Calculated properties

fluorinated β-Ga2O3(010), with 2.9 terminal F and 8.7 bridging F per nm², etch step *GaF2 + HCl(g) → *GaF2-Cl + H (on 1 F) (HCl splitting its H-Cl bond), at a site with one Ga that starts bonded to F at 1.75, F at 1.99, O at 1.87, O at 1.87 and O at 2.05 Å, 1.37 nm² cell / r²SCAN+rVV10 (remark: the path only exchanges a proton, and ends with the molecule whole; the surface is metastable, as it has a lower form) / length of the newly formed Ga–Cl bond in the product 2.21 Å